Computed values

At the rev-vdW-DF2 level, the reaction Ni(CH2CHCH)(Cp)* → Ni(Cp)* + CH2CHCH* on Al-terminated NiAl(100) (remark: this method puts whole depositions too far uphill) shows a reaction energy (each species adsorbed separately) of -0.89 eV.
According to PBEsol (partly with r2SCAN force constants) + T-matrix, B on In's site in bixbyite In2O3 [Ia-3] (C2-symmetric In site, neutral, B relaxed off the site, like an interstitial beside a vacancy) (remark: not checked against measurements) has a lowest resonant phonon-scattering frequency (sharp or broad, from the scattering phase shifts) of 2.0 THz.
At the r2SCAN with HSE06 band edges level, Pd on Al's site in Al7BN8 [Cm] (an ordered alloy, on the 4b site with 4 N neighbours at a mean 1.90 Å) shows a zero phonon line (electron capture at charge 0) of 2.57 eV, a relaxation energy (electron capture at charge 0) of 0.66 eV, a mean phonon energy (electron capture at charge 0) of 82 meV, a lower bound on the Huang Rhys factor (electron capture at charge 0) of 8.0, a classical barrier to nonradiative capture (electron capture at charge 0) of 1.39 eV and an emission width at 300 K (electron capture at charge 0) of 0.57 eV.
At the r2SCAN with semicore states level, an In atom (bonded to 6 O at 2.05 to 2.36 Å) in amorphous In-Ga-Zn oxide (In:Ga:Zn = 3:1:1) (defect-free, quenched sample 7) (remark: such values missed their lab check, which had only other elements; a learned potential made the glass) shows a quadrupole coupling C_Q of ¹¹⁵In of 300 MHz.
According to PBEsol on HSE06 geometries, the strontium-copper pair (Sr_Hf–Cu_i) in m-hafnium dioxide (charge state +2, total spin 1/2, approximate point group C1) has a net spin on all the Cu atoms of 0.00 electrons, a net spin on all the Hf atoms of -0.02 electrons, a net spin on all the O atoms of 1.00 electrons and a net spin on all the Sr atoms of 0.02 electrons.
According to r2SCAN on r2SCAN+rVV10 geometries, the reaction Si-H + CH3OH → Si-OCH3 + H2 of one molecule with one Si-H bond in hydrogenated amorphous silicon, with 10% H (modelled as H12Si108) (at one 1.49 Å bond picked for a low product, with the attacked Si bonded to 1 H and 3 Si, and the leaving H to 1 Si) (remark: the same calculation in r2SCAN+rVV10 missed its lab check on reaction energies; a learned potential made the glass; some cells of the glass have a lower form) has a reaction energy (from the free gas and the empty glass, with the by-product removed to the gas, negative if favourable) of -0.52 eV.
According to harmonic transition-state theory on rev-vdW-DF2, the reaction HCOOH* → COOH* + H* on Ir(211) precovered with 1.6 (Cp) per nm² (1.82 nm² cell) (remark: this method missed its lab check on clean surfaces' barriers) has a log10 of the forward rate constant in s⁻¹ (200 °C) of 11.3, a log10 of the forward rate constant in s⁻¹ (300 °C) of 11.5, a log10 of the forward rate constant in s⁻¹ (400 °C) of 11.6 and a log10 of the backward rate constant in s⁻¹ (300 °C, per site at unit coverages) of 1.4.
According to r2SCAN+rVV10, Mg2 cluster adsorbed on clean InP(110) (most stable configuration found, no reaction with the surface) (remark: this method missed its lab check; the intact adatom is only metastable; the flat form isn't level) has a binding energy per atom against isolated adatoms (positive if bound) of -0.25 eV and an energy to detach one atom as an isolated adatom of -0.49 eV.
At the PBEsol on rescaled r2SCAN geometries level, interstitial O paired with Mn substituting for Al in aluminium (Al) [Fm-3m] (4.35 Å pair in a 108-site cell, 1 host atom common to both first shells, O–Al coordination number 4) (remark: not checked against measurements; may not be converged with the k-mesh) shows a binding energy (positive if they attract) of 0.037 eV.
According to r2SCAN on HSE06 geometries, the fluorine-yttrium pair (F_O–Y_Zr) in monoclinic zirconium oxide [P21/c] (charge -1, spin 1/2, on the O site with 3 Zr at a mean 2.09 Å, about C1 symmetry, nucleus: Zr with 6 O at 2.09 to 2.30 Å and 1 F at 2.18 Å, with the most spin) (remark: not checked against measurements) has a quadrupole coupling eQVzz/h of ⁹¹Zr of -16.6 MHz.
At the r2SCAN on HSE06 geometries level, the lithium-silicon pair (Li_Ga–Si_Ga) in gallium(III) nitride (GaN) (charge +1, spin 1, about C1 symmetry, nucleus: N with 3 Ga at 1.90 to 1.92 Å and 1 Li at 1.93 Å, 3.37 Å from the atom with the most spin) (remark: in a test radical the isotropic part was over 25% off the all-electron value) shows an isotropic ¹⁴N hyperfine coupling a of 5.32 MHz and an axial ¹⁴N hyperfine coupling b (A∥ = a + 2b) of 2.69 MHz.
According to r²SCAN, Mg-for-Ru substitution at the coincidence-site-lattice interface of RuAl(110) with O-terminated α-quartz SiO2(0001) (substitutional on Ru (1.9 Å from the interface plane, one solute per 1.26 nm²), 10:6 commensurate cells, misorientation 0°, SiO2 strains 1.1% and -1%) (remark: not checked against measurements; an idealized interface, with no sites tried inside the SiO2; the partner has distorted; may not be fully relaxed; the host has moments that may be an artifact; the interface was relaxed in a higher electronic state) has a segregation energy from a substitutional site in bulk RuAl (negative if bound) of -1.54 eV.
According to r²SCAN, a Ga atom (bonded to 5 O; 3.56 Å from the defect) at interstitial H (charge +1; as a hydroxyl; nearest metals Ga at 2.3 Å, Ga at 2.6 Å, Ga at 2.7 Å, Ga at 2.7 Å and Ga at 2.9 Å) in amorphous Ga2O3 (remark: not checked against measurements; a learned potential made the glass; without the cell's charged background, about 0.2 eV higher per unit of positive charge; with the core hole its sign may differ) has an initial-state Ga 1s binding-energy shift (relative to its element's mean in the defect-free film) of -0.54 eV and an initial-state Ga 1s binding-energy shift (relative to the same atom without the defect) of 0.10 eV.
According to LAK on r2SCAN geometries, a Ga atom (bonded to 5 O at 1.85 to 2.05 Å) in a-InGaO (In:Ga = 1:2) (melt-quench model no. 3, without defects) (remark: such values missed their lab check; a learned potential made the glass) has a quadrupole coupling C_Q of ⁷¹Ga of 26.2 MHz.
At the ωB97X-D3(BJ) level, the protonolysis reaction Ti(CH3)Cl3 + CH3CH(CH3)OH → Ti(CH3CH(CH3)O)(CH3)Cl2 + HCl in the gas phase shows a Ti-Cl distance (reacting bond in the first reactant) of 2.17 Å, a Ti-Cl Mayer bond order (reacting bond in the first reactant) of 1.15, a Hirshfeld charge on the Ti in the first reactant of 0.45 e, a H-O distance (reacting bond in the second reactant) of 0.96 Å and a H-O Mayer bond order (reacting bond in the second reactant) of 0.98.
At the r²SCAN level, O on F's site next to a vacancy of F in CaF2 [Fm-3m] (in its lowest form at each charge) (remark: the supercell may bias an open shell's anisotropy; not checked against measurements) shows a lowest principal value of the elastic dipole (positive if it expands the crystal) (charge -1, Fermi level at the valence band top) of 2.8 eV, a middle principal value of the elastic dipole (positive if it expands the crystal) (charge -1, Fermi level at the valence band top) of 3.3 eV and a highest principal value of the elastic dipole (positive if it expands the crystal) (charge -1, Fermi level at the valence band top) of 3.7 eV.